A surface Pt atom (bonded to 9 Pt, and to Cl and Ta of the adsorbate; 0.2 Å above the adsorbate-free surface's top heavy atom) beside the adsorbed product of the step TaCl5 → TaCl4* + Cl* on clean Pt(111) (θ = 0.94 nm⁻²) was studied in r2SCAN ΔSCF on r2SCAN+rVV10 geometries (remark: its lab check passed, but had no case like this; the program warned about the relaxation's electronic state; the product may have lower forms), where its Pt 4f7/2 binding energy (referenced to the Fermi level, calibrated to one measured line) equals 71.14 eV, its ΔBE(Pt 4f7/2) vs. the substrate peak equals 0.07 eV, its Pt 4f7/2 core-level shift excluding final-state screening, relative to the same line of the substrate equals -0.01 eV and its Pt 4f7/2 core-level shift from the substrate line (final-state part only) equals 0.08 eV.
Pd_2/α-cristobalite SiO₂(101), F coverage 4.9 per nm² (most favorable adsorption geometry found, cluster unreacted with the surface) was studied in DFT-PBEsol (remark: the same calculation in r2SCAN+rVV10 missed its lab check), where its formation energy per atom relative to the bulk metal equals 3.18 eV and its cluster binding energy per atom with respect to atoms in vacuum (> 0 if bound) equals 1.27 eV.
AlN with dual cation substitution by Zn (8.33%) and Zr (8.33%) in the layered-hexagonal (h-BN-type) phase, layers held planar (ε_xx = ε_yy = -2% referred to the wurtzite phase's (0001) plane, one SQS realization, Al₄₀Zn₄Zr₄N₄₈) was studied in r2SCAN+rVV10 (remark: not checked against measurements), where its a lattice parameter equals 3.101 Å and its c-axis length equals 4.688 Å.
Within r2SCAN on HSE06 geometries, Au on Zr's site in monoclinic ZrO2 (P21/c) (charge +2, spin 1/2, about C1 symmetry, nucleus: O with 3 Zr at 2.07 to 2.13 Å, 2.66 Å from the atom with the most spin) (remark: the sign means little, as η is near 1) is found to have a quadrupolar coupling constant χ of oxygen-17 of -0.93 MHz.
Within DFT (r2SCAN), niobium(III) nitride (NbN) (#225) (shear plane (110), shear direction [001], remaining stresses zero) (remark: in r2SCAN the structure is unstable, or nearly so, even before it's strained) is found to have a shear modulus G at small strain of 66 GPa.
An O atom (neighbours Ga at 1.77 Å (which has 4 O), Zn at 1.86 Å (4 O), Ga at 1.88 Å (4 O)) in gallium zinc oxide (amorphous, 5 Ga per 1 Zn) (pristine structure from quench run 2, 1 eV line broadening, absolute energy scale set by the measured peak of ZnO) was studied in r2SCAN with a full core hole (remark: such values missed their lab check; a learned potential made the glass), where its rising-edge energy at 0.25 Mb in the O K-edge absorption spectrum equals 533.03 eV, its O K-edge XAS centroid (528–548 eV) equals 539.02 eV, its X-ray absorption peak energy E_p (O K edge, 1st of 4 peaks) equals 535.6 eV, its absorption peak position E_peak at the O K edge (peak 2 of 4) equals 537.4 eV, its O K-edge absorption peak energy (3rd of 4 peaks) equals 544.3 eV and its E_peak (O K-edge XAS, peak 4 of 4) equals 546.6 eV.
Within r2SCAN+rVV10, the band of the bend of NH bonded to Al and Hf (mixed with the Al-N stretch of NH2 bonded to Al; the lower in wavenumber of 2 such; one mode per cell) at the reacting site after the step N-H* + HfCl4 → N-HfCl3* + HCl on NH₂/H-terminated AlN(101̄0) (one NH₂ on each surface Al, one H on each surface N) (0.9 nm² surface cell) (remark: noisy force constants; the product may have lower forms) is found to have a harmonic frequency ω of 754 cm⁻¹.
the gas-phase dissociative ionization e⁻ + WCp(NO) → W(NO) + Cp⁺ + 2 e⁻ was studied in CCSD(T)//ωB97X-D3(BJ) (remark: not checked against measurements; some of this molecule's thresholds have a large triples correction; a ground state's spin is unsure), where its thermodynamic energy threshold E_thr at 0 K equals 12.72 eV.
Within r2SCAN+rVV10//rev-vdW-DF2, the reaction MoO2Br2* → MoO2Br* + Br* on Si-terminated Mo3Si(110) precovered with 7.4 Br per nm² (1.35 nm² cell) (remark: the same calculation in rev-vdW-DF2 missed its lab check on clean surfaces' barriers; only an estimate, as no saddle converged) is found to have a reaction barrier measured from the adsorbed reactant of 1.37 eV and a TS energy vs. gas-phase reactant of 0.94 eV.
a 6-atom Zn cluster on TiN(111), with a full layer of F in the places of the next N (lowest form found, unreacted with the surface) was studied in RPBE (remark: the same calculation in r2SCAN+rVV10 missed its lab check; a larger cell may hold a lower, longer shape; an idealized termination), where its binding energy per atom relative to isolated adatoms (positive = bound) equals 0.09 eV, its dissociation energy for loss of one atom as an isolated adatom equals 0.08 eV, its formation energy per atom relative to the bulk metal equals 0.63 eV, its cluster binding energy per atom with respect to atoms in vacuum (> 0 if bound) equals 0.12 eV, its energy cost of dividing into two surface-bound clusters with 4 and 2 atoms equals 0.18 eV and its energy cost of dividing into two surface-bound clusters with 3 and 3 atoms equals 0.47 eV.
Within hybrid DFT (HSE06), an Al vacancy near the interface of pseudomorphic Al₀.₂₅Ga₀.₇₅N on GaN(0001) (3.5 Å into the Al₀.₂₅Ga₀.₇₅N from interface 2, the N-face (0001̄) of GaN against Al₀.₂₅Ga₀.₇₅N, site bonded to 4 N) (remark: one site in one model; the defect moves or rebonds away from this site; this method missed its lab check; includes rebonding) is found to have a ΔQ (+3/0) of 11.5 amu^½ Å.
Within DFT (r2SCAN), interstitial arsenic diffusion in 3C-gallium monophosphide (path: the lowest for long-range travel, charge +1) (remark: a rival form or path lies close; it may have changed its form; not checked against measurements) is found to have a migration energy at -2% biaxial strain in the (001) plane for the most favorable orientation of 1.147 eV and a lowest migration barrier over all orientations with uniaxial stress along [110] giving -1% strain of 0.967 eV.